DFT results

At the rev-vdW-DF2//r²SCAN+rVV10 level, the reaction Hf* + 4 F* + 2 H(Me2amd)(g) → Hf vacancy + HfF2(Me2amd)2(g) + 2 HF(g) (Me2amd = N,N'-dimethylacetamidinate) at a top Hf atom (originally bonded to already come out onto the surface, 6.3 Å from its site, and has 6 F) on fluorinated m-HfO2(-111), F areal density 18.3 × 10¹⁴ cm⁻² (reconstructed surface, 1.31 nm² cell) (remark: r2SCAN+rVV10 missed its lab check on which materials etch; the surface has many rebuilt forms, and lower ones may exist; the surface is metastable, as it has a lower form) shows an overall reaction energy per atom removed of 2.96 eV.

At the r²SCAN+rVV10 level, the reaction SiHCl3(g) → SiCl3* + H* (dissociative adsorption) at the two atoms of one dimer (bare Si and bare Si) on otherwise H-covered Si(001)-2×1 (2.36 nm² cell) shows a Si-Si distance at the transition state (a bond that the reaction forms) of 3.07 Å, a H-Si distance at the transition state (a bond that the reaction forms) of 1.70 Å, a Si-H distance at the transition state (a bond that the reaction breaks) of 1.58 Å and a lower bound on the transition state's imaginary frequency of 120 cm-1.

At the r²SCAN+rVV10 level, a single Ru adatom on Ru(0001) with 25% of the surface-layer atoms replaced by W (remark: the added element's arrangement is assumed) shows a distance to the nearest Ru atom (at the easiest hop's saddle) of 2.39 Å, a height above the clean surface's outermost atom (at the easiest hop's saddle) of 1.93 Å, a Bader charge (at the easiest hop's saddle) of -0.03 e and a magnitude of its Hirshfeld spin moment (at the easiest hop's saddle) of 2.03 μB.

At the ωB97M-V//ωB97X-D3(BJ) level, the gas-phase dissociation GaBr3(OMe2)⁻ (in loosely held pieces) → GaBr3⁻ + Me2O (remark: not checked against measurements) shows a dissociation energy at 0 K of 0.26 eV.

At the HSE06 on r²SCAN geometries level, an O atom (bonded to 3 In at 2.12 to 2.19 Å) in low-density non-crystalline InGaZnO4 (mass density 4.75 g/cm³) (non-defective cell, melt-quench realization 1) (remark: such values missed their lab check; a learned potential made the glass) shows a quadrupole coupling C_Q of ¹⁷O of 5.46 MHz.

According to r²SCAN+rVV10, aniline adsorbed on fluorinated monoclinic ZrO2(-111), with 18.0 F per nm² (intact molecule, surface coverage 0.75 nm^-2) (remark: the surface is metastable, as it has a lower form; a bond of the surface opens) has a shortest bond from adsorbate N to surface Zr of 2.46 Å, a shortest hydrogen bond (N-H···F, from the adsorbate's H to the acceptor) of 2.02 Å, a largest change in C-N bond length on adsorption of 0.057 Å and a largest change in N-H bond length on adsorption of 0.013 Å.

According to ωB97X-D3(BJ), the reactant complex of the gas-phase protolysis MoH2Cp2 + CH3OH → MoH2(CH3O)Cp + CpH (singlet) has a H-C distance (bond that the reaction forms) of 2.64 Å and a H-C Mayer bond order (bond that the reaction forms) of 0.00.

According to r²SCAN+rVV10, the reaction O(surface) + 2 HBr(g) → 2 Br(surface) + H2O(g) on restructured clean m-HfO2(001) after substituting 2 Br for each of 2.8 O atoms per nm² (1.05 nm² surface cell) (remark: not checked against measurements; a rebuilt layer, which a real surface needn't reach) has a mean reaction energy (from zero up to this coverage) of -1.96 eV and a mean reaction energy (from 0.9 per nm² up to this coverage) of -1.39 eV.

According to r²SCAN on r²SCAN+rVV10 geometries, a surface Cu atom (bonded to 9 Cu, and to Ga of the adsorbate; level with the adsorbate-free surface's top heavy atom; one of 3 alike) beside intact adsorbed GaCl on pristine Cu(111) (areal coverage of 1.14 per square nanometer) has a Bader charge of Cu (ground state) of -0.09 e and a Bader charge of Cu (with the core hole, counting its charge) of 0.40 e.

At the LC-ωPBE-D3(BJ)/SMD//B3LYP-D4 level, the aqueous oxidation of the Si-H bond of Si(OH)-H on an edge of a ten-atom cage cut from silicon and capped with H, as on a (100) face (a cluster model of silicon) by HO2⁻ (3 further explicit waters, etchant at 1 mol/L, multistep oxidation) (remark: this method missed its lab check) shows a Gibbs energy barrier at 25 °C (largest rise from the reactants or any minimum reached first) of 81.3 kJ/mol and a log10 of the Eyring rate per bond in s⁻¹ (25 °C, 1 mol/L of etchant) of -1.5.

According to ωB97M-V//ωB97X-D3(BJ), the gas-phase dissociation Et2O⁺ → CH3CH2OCH2CH2⁺ (rearranged) + H (parent molecule: diethyl ether) (remark: not checked against measurements) has a dissociation energy at 0 K of 0.71 eV.

At the scalar-relativistic r²SCAN level, an isolated pair of neutral Ge and Re atoms (lowest electronic state found, spin-unrestricted) (remark: spin-contaminated, so the true ground state's may differ) shows a net number of unpaired spins (2.2 Å apart) of 3.

According to r²SCAN+rVV10, the ligand transfer F* + SiCl2(CH3)2 → Cl* + SiFCl(CH3)2, which hands Cl to a top Si atom (originally bonded to 3 O and 1 F) on amorphous SiO2 with 4.1 F per nm² (1.45 nm² cell) (remark: one patch of a glass that a learned potential made) has a Bader charge of the reacting F atom at the transition state of -0.90 e and a Bader charge of the reacting Cl atom at the transition state of -0.74 e.

At the DFT-r2SCAN level, Ti on the Al site at the Σ3 (111)[1-10] symmetric tilt grain boundary of CsCl-type NiAl (areal solute density 1.76 atoms/nm²) (remark: not checked against measurements) shows a segregation energy from the same sort of site in bulk NiAl (negative if bound) (most stable site) of -0.36 eV.

According to CCSD(T)//ωB97X-D3(BJ), the gas-phase dissociation Si(NMe2)(OEt) → Si(NMe2) + OEt (remark: not checked against measurements; a structure keeps a stray imaginary mode) has a bond dissociation energy at 0 K of 4.62 eV.

According to G0W0 from r²SCAN + r²SCAN relaxation energies, a H-for-C substitution (H_C) in 4H-silicon carbide in #186 (lattice site of multiplicity 2 and Wyckoff letter a, bonded to 4 Si, bond lengths averaging 1.89 Å) (remark: an unsure finite-size correction; the host's gap may be too narrow; not converged with the cell's size; not checked against measurements) has a transition level above valence band (+3/+1) of 0.92 eV.